Simulation summary

Compound; Symmetry; Method; Result
hexagonal Y₃PdPt₂Sn₃; P-62m; DFT (r2SCAN); "mean Bader charge on yttrium atoms 1.75 e; mean Bader charge on palladium atoms -1.13 e; mean Bader charge on platinum atoms -1.87 e; mean Bader charge on tin atoms -0.12 e"
orthorhombic ScPtAl₂; Cmcm; DFT (r2SCAN); "mean Bader charge on scandium atoms 1.59 e; mean Bader charge on platinum atoms -4.05 e; mean Bader charge on aluminum atoms 1.23 e"
triclinic V₆O₅F₁₉; P1; r²SCAN+U+rVV10; "mean Bader charge on vanadium atoms 2.49 e; mean Bader charge on oxygen atoms -0.79 e; mean Bader charge on fluorine atoms -0.58 e"
hexagonal Ta₄GeSiC₂; P-6m2; DFT (r2SCAN); "mean Bader charge on tantalum atoms 1.48 e; mean Bader charge on germanium atoms -0.99 e; mean Bader charge on silicon atoms -0.98 e; mean Bader charge on carbon atoms -1.99 e"